formula  symmetry  system  functional  result
IrIn$_{2}$  No. 70  -0.75% uniaxial strain along [100]  DFT (r2SCAN)  DOS near E$_{F}$ (about ±0.4 eV) 0.495 states/eV per atom; strain-induced change in total energy 0.503 meV/atom; tension-positive uniaxial stress -0.960 GPa
Ir2NiCuAl2  P4mm  -3.6% uniaxial strain along [110]  DFT-PBEsol  DOS near E$_{F}$ (about ±0.4 eV) 0.562 states/eV per atom; strain-induced change in total energy 15.80 meV/atom; tension-positive uniaxial stress -10.62 GPa
Ta$_{6}$W$_{5}$Nb  No. 71  -1% biaxial strain in the (001) plane  DFT (r2SCAN)  DOS near E$_{F}$ (about ±0.4 eV) 0.829 states/eV per atom; strain-induced change in total energy 3.905 meV/atom; mean in-plane stress σ$_{∥}$ (positive = tensile) -3.583 GPa
Ge$_{7}$Si$_{4}$C$_{3}$  No. 160  +2.4% biaxial strain in the (0001) plane  DFT-PBEsol  DOS near E$_{F}$ (about ±0.4 eV) 0.097 states/eV per atom; strain-induced change in total energy 11.19 meV/atom; mean in-plane stress σ$_{∥}$ (positive = tensile) 4.369 GPa
HfZrC$_{2}$  No. 164  -  WC  DOS near E$_{F}$ (about ±0.4 eV) 0.180 states/eV per atom
NpAlGa  No. 194  -  OFR2  DOS near E$_{F}$ (about ±0.4 eV) 1.292 states/eV per atom; spin polarisation near the Fermi level 20.08 %; maximum local spin moment 3.410 μ_B
Ba$_{3}$Ag$_{3}$AlCd$_{2}$Ge$_{6}$  No. 22  -  WC  DOS near E$_{F}$ (about ±0.4 eV) 0.278 states/eV per atom
TiNbSi$_{4}$  No. 12  -  MS2  DOS near E$_{F}$ (about ±0.4 eV) 0.395 states/eV per atom